Calculated properties

optB88-vdW//PBE0-D3(BJ) predicts that the gas-phase reaction cyclo[C(CHCH3)CHCHCHCH] → cyclo[C(CHCH2)CHCHCHCH] + H has a molar reaction enthalpy at 298 K of 324.6 kJ mol⁻¹. r²SCAN+rVV10 predicts that a vacuum-separated HfO2 (111) slab containing 3 cation planes and constructed from the non-centrosymmetric orthorhombic structure (space group Pca2_1) (1 O²⁻ relocated to the positive face from the negative face for every 90 Å², 1 by 2 surface cell, polar direction parallel to c) (remark: not checked against measurements) has an average bond length of 2-fold coordinated O at the positive polar surface of 2.04 Å, a mean Bader charge q_B of μ_2-O at the surface on the positive side of the polarization of -1.28 e, an average bond length of 3-fold coordinated O at the positive polar surface of 2.15 Å, a mean Bader charge q_B of μ_3-O at the surface on the positive side of the polarization of -1.32 e, an average bond length of 4-fold coordinated O at the positive polar surface of 2.19 Å and a mean Bader charge q_B of μ_4-O at the surface on the positive side of the polarization of -1.34 e. PBEsol on r²SCAN+rVV10 geometries predicts that TiO2:Al,F (rutile, 1 Al_Ti + 1 F_O in 8 f.u.) (lowest-energy config. found, (001) film, ε_biaxial = +2%, SG Cm, ideal rutile axes a ≤ b) (remark: not checked against measurements) has an a-axis Born effective charge averaged over the O atoms of -2.70 e, an average Born dynamical charge of O along b of -2.70 e, an average Born effective charge of O along the c axis of -3.36 e, an a-axis Born effective charge averaged over the F atoms of -1.49 e, an average Born dynamical charge of F along b of -1.49 e and an average Born effective charge of F along the c axis of -1.71 e. r²SCAN predicts that an In atom (neighbours O at 2.07, 2.11, 2.15, 2.15 and 2.29 Å; H at 2.01 Å; nearest metal Ga at 3.00 Å; 2.01 Å from the defect) at an O vacancy holding one H (charge 0; as H on metal; the missing O was bonded to 2 In, 1 Ga and 1 Zn; nearest metals Zn at 1.6 Å, In at 2.1 Å, In at 2.7 Å, Ga at 3.2 Å and Zn at 3.5 Å) in reduced-density amorphous InGaZnO4 (ρ = 5.53 g cm⁻³) (remark: a learned potential made the glass; this form is never the stable one in HSE06) has a s-like net spin within the atom's PAW radius of 0.010 electrons, a spin-up minus spin-down p occupancy of the atom's PAW sphere of 0.014 electrons and a d spin density integrated over the atom's PAW sphere of 0.010 electrons. RPBE predicts that a Si dangling bond (backed by two Ge and one Si) near the interface of HfO2/SiO2 on Si0.75Ge0.25(001) strained to Si (0.6 Å into the Si0.75Ge0.25 from interface 4, the lower (001) face of Si0.75Ge0.25 against SiO2, total charge 0, reaction: Si• + HCl → Si-Cl + H) (remark: one path at one site in one model; the released atom ends up bonded, not free; not checked against measurements) has a ΔE_rxn of -0.40 eV. rev-vdW-DF2 gives the band of the Ge-H stretch of GeH2 bonded to two Si (the lower in wavenumber of 2 such; one mode per cell) at the reacting site before the step Cl* + H* → HCl(g) (with one atom from each of two neighbouring top atoms that aren't dimerised (SiH-Cl and GeH-H); each site atom also has an outer H) on otherwise H-covered Si(001)-2×1 (2.4 nm² cell) a vibrational frequency in the harmonic approximation of 2003 cm^-1. ωB97X-D3(BJ) predicts that gaseous Ir(EtCp)(C2H4)2⁺ (doublet, cation of: (ethylcyclopentadienyl)bis(ethylene)iridium) has a lowest Hirshfeld spin population on one ethylene ligand of 0.12 and a highest Hirshfeld spin population on one ethylene ligand of 0.13. r²SCAN predicts that an W atom dissolved interstitially in amorphous TaC (atom relaxed after insertion at the largest voids, unweighted mean over sites) (remark: this method missed its lab check; a learned potential made the glass; a lower path may be missing; the glass settled further at some sites; single hops understate the barrier to diffusion) has a minimum single-hop barrier of 2.10 eV and a formation energy of the saddle-point configuration of the lowest-barrier hop, with μ_W = E(bulk W) of 1.97 eV.